Formula; Symmetry; Case; Method; Result; experiment
AlBi3Cu3In; P21/c, monoclinic; -; r2SCAN+rVV10; "density 9.03 g/cm³; energy above competing phases 47 meV/atom; cohesive energy 3.36 eV/atom; states at Fermi level 0.29 per eV per atom"; -
Co8Ge3Mn4P; Pm-3m, cubic; -; r2SCAN meta-GGA; "density 8.44 g/cm³; energy above competing phases 136 meV/atom; cohesive energy 4.30 eV/atom; states at Fermi level 0.39 per eV per atom"; -
Hf2ZnSi4; Cmcm; -; r2SCAN meta-GGA; "density 7.98 g/cm³; cohesive energy 5.14 eV/atom; states at Fermi level 0.194 per eV per atom"; -
Nb4Si; P4bm, tetragonal; ISPIN = 1; r2SCAN meta-GGA; "density 7.75 g/cm³; cohesive energy 6.36 eV/atom; states at Fermi level 0.636 per eV per atom"; Nb4Si (hexagonal): density = 8.01 g/cm³ (theoretical density)
GaH2LiSc2; P63/mmc, hexagonal; -; DFT (PBEsol); "density 3.47 g/cm³; energy above competing phases 267 meV/atom; states at Fermi level 0.85 per eV per atom"; -
GeLaNbSe5; P4/nmm, tetragonal; -; r2SCAN+rVV10; "density 5.60 g/cm³; energy above competing phases 369 meV/atom; cohesive energy 4.42 eV/atom; states at Fermi level 0.49 per eV per atom"; -
CFeSc; P42/mmc, tetragonal; -; r2SCAN meta-GGA; "density 4.62 g/cm³; energy above competing phases 137 meV/atom; states at Fermi level 0.44 per eV per atom"; -
V2MoS6; C2/m; -; r2SCAN+rVV10; "density 4.16 g/cm³; energy above competing phases 109 meV/atom; cohesive energy 4.74 eV/atom; states at Fermi level 0.38 per eV per atom"; -
Li3FeN2; Ibam; -; r2SCAN meta-GGA; "density 3.16 g/cm³; energy above competing phases -75 meV/atom; cohesive energy 3.73 eV/atom"; -
AsFZr; Pnma, orthorhombic; -; r2SCAN+rVV10; "density 6.35 g/cm³; energy above competing phases 195 meV/atom; cohesive energy 5.52 eV/atom"; -
Sb2Zn3; C2/c, monoclinic; ISPIN = 1; r2SCAN+rVV10; "density 6.14 g/cm³; cohesive energy 2.14 eV/atom; states at Fermi level 0.039 per eV per atom"; Sb2Zn3 (phase not stated): density = 6.48 g/cm³ (single crystal, specific gravity)
CoGe2Pd3; P-62m, hexagonal; -; r2SCAN meta-GGA; "density 10.04 g/cm³; energy above competing phases 55 meV/atom; cohesive energy 4.48 eV/atom; states at Fermi level 0.27 per eV per atom"; -